| crystal | space group | theory | result |
|---|---|---|---|
| Rb₂SrZnBi₂ | R3̄m, #166 | HSE06 hybrid DFT | ΔHf -0.48 eV/atom |
| AgHgNO₃ | P2₁/m, #11 | HSE06+D3 | magnetization M 0.00 μB per atom |